Simulation summary

Q: What does HSE06 give for the vacancy–H complex (V$_\text{Si}$–H$_\text{i}$) in 3C-SiC (3C polytype, charge -1, spin 1, about C3v symmetry, nucleus: C with 4 Si at 1.88 to 1.91 Å, 2.97 Å from the atom with the most spin, mean of 6 alike)?
A: The smallest-magnitude principal value of the ¹³C hyperfine tensor is 5.07 MHz, the principal ¹³C hyperfine coupling constant of intermediate magnitude is 5.11 MHz, the largest-magnitude principal value of the ¹³C hyperfine tensor is 10.4 MHz and the core contribution to A$_{iso}$(¹³C) is -1.72 MHz.

Task: estimate the rev-vdW-DF2 result for the surface reaction CHC(O)CF$_{2}$O_ads → CHC(CF$_{2}$)O_ads + O_ads on single-crystal Cu(111) (remark: not checked against measurements).
Answer: reaction energy with each species adsorbed separately 1.33 eV

Q: What does HSE06 (relaxed in HSE06) give for interstitial fluorine in amorphous gallium zinc oxide (Ga:Zn = 1:1) (at a site where it rests at charge -1 as a fluoride ion, with F bonded to Zn at 1.87 Å, Zn at 2.02 Å, Fermi level at the conduction band minimum, against ½F2) (remark: a learned potential made the glass; not checked against measurements; one site in one model)?
A: The E^f (q = -1) is -4.11 eV.

Task: estimate the rev-vdW-DF2//r2SCAN+rVV10 result for the etch step (*O)3Si(OH) + H2O(g) → (*O)2Si(OH)2 + *OH (H2O breaking the Si-O back bond) on hydroxylated α-cristobalite SiO$_{2}$(101) with 4.9 single silanols per nm² (1.63 nm² cell) (remark: not checked against measurements).
Answer: E$_{ads}$ of the reactant prior to reaction (more negative = stronger binding) -0.68 eV, product energy with respect to the separated reactants 0.44 eV and ΔE (separated reactants → product, best site) -0.06 eV